Computed values

crystal; space group; case; theory; remark; result; expt.
TiHfPb2O6; P4mm, no. 99; -; MACE-MPA-0+D3(BJ) (machine-learned potential); -; lowest zone-center optical phonon frequency (negative if imaginary) 19.74 cm^-1; -
ZnCdMg2O4; P4mm, no. 99; -; SevenNet-l3i5 (machine-learned potential); -; lowest zone-center optical phonon frequency (negative if imaginary) 83.26 cm^-1; -
ZrSiTe; P4/nmm, no. 129; -; r2SCAN+rVV10; doubtful: it relaxed to a cell whose proportions differ from the given one's by over 8%; lowest zone-center optical phonon frequency (negative if imaginary) 73.46 cm^-1; -
phase III KNO3; -; +3% uniaxial strain along [1-100], other dimensions held; DFT (PBE); -; "lowest zone-center optical phonon frequency (negative if imaginary) 55.11 cm^-1; mean electronic dielectric constant ε_∞ 2.102; long-wavelength index of refraction (isotropic average) 1.450"; unstrained KNO3 (Pnma): refractive index = 1.335 (at 589 nm, lower of two listed indices)
Mg2HfSiO6; R3; -; SevenNet-0 (machine-learned potential); -; lowest zone-center optical phonon frequency (negative if imaginary) 165.4 cm^-1; -
SnSe2; -; nanosheet, +2% biaxial strain in its plane; SevenNet-0 (machine-learned potential); -; lowest zone-center optical phonon frequency (negative if imaginary) 108.2 cm^-1; -
InBCO; -; nanosheet; SevenNet-l3i5 (machine-learned potential); -; lowest zone-center optical phonon frequency (negative if imaginary) 52.71 cm^-1; -
ordered Ge0.25Si0.75; P-4m2, no. 115; -; DFT (PBEsol); -; lowest zone-center optical phonon frequency (negative if imaginary) 114.8 cm^-1; -
SnGe4Si; P3m1, no. 156; -0.75% biaxial strain in the (11-20) plane; GFN1-xTB (tight binding); -; lowest zone-center optical phonon frequency (negative if imaginary) 33.82 cm^-1; -
HgPbS2; R-3m, no. 166; -; MACE-MPA-0 (machine-learned potential); -; lowest zone-center optical phonon frequency (negative if imaginary) 26.86 cm^-1; -
InBPSb; P3m1, no. 156; -; DFT (PBE); -; lowest zone-center optical phonon frequency (negative if imaginary) 56.92 cm^-1; -
B20 CoSi; -; -; PET-OMat-S (machine-learned potential); -; lowest zone-center optical phonon frequency (negative if imaginary) 180.0 cm^-1; -